Simulation summary

Formula, Symmetry, Case, Method, Remark, Result
Ti2Nb2CN3, C2/m, "(0 1 0) face, 6.1-Å-thick slab", r²SCAN, -, work function 3.41 eV
TaNb2W4Mo, Pmmm, -, r²SCAN, -, lattice constant a 4.527 Å; lattice constant b 4.545 Å; lattice constant c 6.421 Å
osmium ditelluride (OsTe2), -, "thin film exposing the (010) face, thickness ≈ 13 Å, S substituted for the outermost Te", optB88-vdW, -, density of states within about 0.2 eV of the Fermi level 0.436 states/eV per atom
ZrPt3Se5Te3, P3m1, "point defect V_Se^{0} (site 1 of 5), supercell of 36 atoms", r²SCAN+rVV10, doubtful: the result may have an error that comes from the set-up or the analysis, mean outward shift of the defect site's first shell of neighbours 0.067 Å